| formula | system | theory | remark | result |
|---|---|---|---|---|
| AlN(10-10), with one OH on each top Al and one H on each top N, after adsorbing 2.2 HCl per nm² | reaction HCl(g) → HCl(surface, split or whole), 0.93 nm² surface cell | RPBE//r²SCAN+rVV10 | not checked against measurements; a rebuilt layer, which a real surface needn't reach; the starting surface has a lower form | mean energy of reaction for building up this coverage from zero -0.68 eV; ΔEr averaged over the coverage interval starting at 1.1 nm⁻² and ending at this coverage -1.11 eV |
| aluminum (111) surface, bare before adsorption, with 1.2 × 10¹⁴ Cl atoms/cm² adsorbed | reaction Cl(g) → Cl(surface), 0.83 nm² surface cell | r²SCAN+rVV10 | this method missed its lab check | mean energy of reaction for building up this coverage from zero -3.54 eV |